In-Ga-Zn oxide (amorphous, 1:1:4 metal atomic ratio), O atom (bonded to 1 Ga and 3 Zn; 3.96 Å from the defect) at an O vacancy holding one H (charge -1; as H on metal; the missing O was bonded to 1 In, 1 Ga and 2 Zn; nearest metals Zn at 1.6 Å, In at 1.6 Å, Zn at 2.1 Å, Zn at 2.4 Å and Ga at 2.9 Å) by LAK on r2SCAN geometries (remark: such values missed their lab check; a learned potential made the glass; it may ionize in a larger cell; metals trap two of the electrons, and in HSE06 such forms are almost never as stable as charge +1) → ¹⁷O quadrupole coupling constant (C_Q) -2.94 MHz
a-InZnO (In:Zn = 1:3), O atom (bonded to 3 Zn; 3.72 Å from the defect) at interstitial H (charge -1; as a hydroxyl; nearest metals Zn at 2.4 Å, Zn at 2.4 Å, In at 2.5 Å, In at 2.6 Å and Zn at 3.4 Å) by r2SCAN meta-GGA (remark: such values missed their lab check; a learned potential made the glass; it may ionize in a larger cell; metals trap two of the electrons, and in HSE06 such forms are almost never as stable as charge +1; the sign means little, as η is near 1) → ¹⁷O quadrupole coupling constant (C_Q) 3.14 MHz, asymmetry parameter of the nuclear quadrupole interaction 1
melt-quenched amorphous InGaZnO4 (quench rate 3 K/ps), O atom (bonded to 1 Ga and 3 Zn; 3.99 Å from the defect) at an O vacancy holding two H (charge +2; as one H on metal and a hydroxyl; the missing O was bonded to 2 In, 1 Ga and 1 Zn; nearest metals Ga at 1.9 Å, Zn at 2.1 Å, In at 2.3 Å, In at 2.5 Å and Zn at 3.3 Å) by r2SCAN meta-GGA (remark: such values missed their lab check; a learned potential made the glass) → ¹⁷O quadrupole coupling constant (C_Q) 2.30 MHz, asymmetry parameter of the nuclear quadrupole interaction 0.51
a-InZnO (In:Zn = 1:2), O atom (bonded to 3 In; to 3 In and 1 Zn without the defect; 3.93 Å from the defect) at an O vacancy holding one H (charge +1; as H on metal; the missing O was bonded to 4 In; nearest metals In at 1.9 Å, In at 2.2 Å, In at 2.5 Å, Zn at 2.9 Å and In at 2.9 Å) by r2SCAN meta-GGA (remark: such values missed their lab check; a learned potential made the glass) → ¹⁷O quadrupole coupling constant (C_Q) 2.89 MHz, asymmetry parameter of the nuclear quadrupole interaction 0.34